Simulation summary

formula & case & theory & remark & O 1s BE (vs. E_vac of the adsorbate-free surface, one-point calibration to experiment) [eV] & E_B(O 1s) − E_B(substrate O 1s) [eV] \\
\hline
bare monoclinic HfO2(-111) & surface O atom (bonded to 3 Hf, and to O of the adsorbate; 0.7 Å below the adsorbate-free surface's top heavy atom) beside adsorbed atomic O, coverage 0.76 per nm² & PBEsol ΔSCF on r²SCAN+rVV10 geometries & its lab check passed, but had no case like this; less sure, as electrons probably drifted into a level that the hole pulls down & 538.02 & 2.37 \\